DFT results

With r2SCAN+rVV10, we obtain for Fd-3m LaMg2 (100) on top of P4/mmm FePt (001) an ideal work of separation of 3.51 J/m^2, a shortest interatomic distance across the interface of 2.62 angstrom and a work function difference (LaMg2 minus FePt) of -1.97 eV.

Calculations on Fm-3m Cu(100) on I-43d Bi4Ge3O12(110) with r2SCAN+rVV10 (remark: this method failed a lab check: work of separation) yield an ideal work of separation of 1.19 J/m^2.

Calculations on F-43m TbNiSb (110) on top of Cmcm CaSO4 (100) with r2SCAN+rVV10 yield an ideal work of separation of 0.998 J/m^2, a shortest interatomic distance across the interface of 2.31 angstrom and an interfacial dipole of 0.149 eV.

With r2SCAN+rVV10, we obtain for R32 Ni3S2 (10-11) on top of Pm-3m Ti3InN (100), coincidence cell 3 an ideal work of separation of 2.84 J/m^2, a shortest interatomic distance across the interface of 1.92 angstrom and a work function difference (Ni3S2 minus Ti3InN) of 1.03 eV.

With r2SCAN+rVV10, we obtain for Pa-3 PtAs2 (100) on top of I-43d Th3P4 (100) an ideal work of separation of 1.52 J/m^2, a shortest interatomic distance across the interface of 2.28 angstrom and an interfacial dipole of 1.55 eV.

With r2SCAN+rVV10, we obtain for Cmcm Gd3NbO7 (010) on top of R-3 MgTiO3 (01-12) an ideal work of separation of 1.39 J/m^2, a shortest interatomic distance across the interface of 1.77 angstrom and an interfacial dipole of 0.584 eV.

Calculations on Pnma CaTiO3 (010) on top of F-43m GaP (100), coincidence cell 2 with r2SCAN+rVV10 yield an ideal work of separation of 1.36 J/m^2, a shortest interatomic distance across the interface of 1.87 angstrom and an interfacial dipole of -0.324 eV.

Calculations on Fd-3m Ca2Nb2O7 (110) on top of I-42d CuGaS2 (110) with r2SCAN+rVV10 yield an ideal work of separation of 0.696 J/m^2, a shortest interatomic distance across the interface of 1.89 angstrom and an interfacial dipole of -1.01 eV.

With r2SCAN+rVV10, we obtain for Pnma YCrO3 (001) on top of Pnma Sb2S3 (100) an ideal work of separation of 0.780 J/m^2, a shortest interatomic distance across the interface of 2.18 angstrom and an interfacial dipole of -0.272 eV.

Calculations on Fm-3m Mg2Ge (110) on top of P42/mnm TiO2 (110) with r2SCAN+rVV10 yield an ideal work of separation of 1.72 J/m^2, a shortest interatomic distance across the interface of 2.04 angstrom and an interfacial dipole of -0.784 eV.

Calculations on I4/mmm Th2N2Te (101) on top of P-1 In4Sn3O12 (001) with r2SCAN+rVV10 yield an ideal work of separation of 1.62 J/m^2, a shortest interatomic distance across the interface of 2.00 angstrom and an interfacial dipole of -2.13 eV.

Calculations on Fd-3m TiW (111) [bcc (111)] on top of Pnma HfSi (001) with r2SCAN+rVV10 yield an ideal work of separation of 3.63 J/m^2, a shortest interatomic distance across the interface of 2.52 angstrom and a work function difference (TiW minus HfSi) of -0.519 eV.

With r2SCAN+rVV10, we obtain for Fm-3m SrF2 (111) on top of P63/mmc MoS2 (0001) an ideal work of separation of 0.270 J/m^2, a shortest interatomic distance across the interface of 2.92 angstrom and an interfacial dipole of -0.0652 eV.

Calculations on P63/mmc ScAl3C3 (10-14) on top of Fdd2 TiP2S6 (110) with r2SCAN+rVV10 yield an ideal work of separation of 1.53 J/m^2, a shortest interatomic distance across the interface of 1.76 angstrom and an interfacial dipole of -0.785 eV.

Calculations on Fd-3m YNi2(111) on Fddd TiSi2(010) with r2SCAN+rVV10 yield an ideal work of separation of 3.61 J/m^2, a shortest interatomic distance across the interface of 2.34 angstrom and a work function difference (YNi2 minus TiSi2) of -1.92 eV.

Calculations on Fd-3m Si (100) on top of Pca21 PtGeSe (010) with r2SCAN+rVV10 yield an ideal work of separation of 1.83 J/m^2, a shortest interatomic distance across the interface of 2.32 angstrom and an interfacial dipole of -0.315 eV.

With r2SCAN+rVV10, we obtain for Cmc21 WP2 (111) on top of Pnma Sb2Se3 (100) (remark: this method failed a lab check: work of separation) an ideal work of separation of 0.911 J/m^2.

Calculations on R-3m NaRhO2 (10-14) on top of Fm-3m NaCl (100) with r2SCAN+rVV10 yield an ideal work of separation of 0.451 J/m^2, a shortest interatomic distance across the interface of 2.43 angstrom and an interfacial dipole of 0.454 eV.

Calculations on Fm-3m Al (100) on top of P4/nmm HfSiS (001) with r2SCAN+rVV10 yield an ideal work of separation of 0.635 J/m^2, a shortest interatomic distance across the interface of 2.50 angstrom and a work function difference (Al minus HfSiS) of -0.499 eV.

With r2SCAN+rVV10, we obtain for I4/mmm SrGa4 (112) on top of Pm-3m CsAu (110) (remark: this method failed a lab check: work of separation) an ideal work of separation of 0.844 J/m^2.

Calculations on Im-3m Na (110) on top of R-3m SrSn2As2 (0001) with r2SCAN+rVV10 yield an ideal work of separation of 0.494 J/m^2, a shortest interatomic distance across the interface of 3.15 angstrom and a work function difference (Na minus SrSn2As2) of -0.875 eV.

With r2SCAN+rVV10, we obtain for I41/amd Sn (100) on top of P4/mmm NbIr (101) an ideal work of separation of 2.65 J/m^2, a shortest interatomic distance across the interface of 2.59 angstrom and a work function difference (Sn minus NbIr) of -0.165 eV.

Calculations on Pnma Sb2Se3 (100) on top of Pm-3m BaSnO3 (110) with r2SCAN+rVV10 yield an ideal work of separation of 0.706 J/m^2, a shortest interatomic distance across the interface of 2.17 angstrom and an interfacial dipole of 0.0778 eV.

With r2SCAN+rVV10, we obtain for I41/amd Sn (110) on top of Pm-3m PrHg (111), coincidence cell 3 an ideal work of separation of 2.23 J/m^2, a shortest interatomic distance across the interface of 2.89 angstrom and a work function difference (Sn minus PrHg) of 1.86 eV.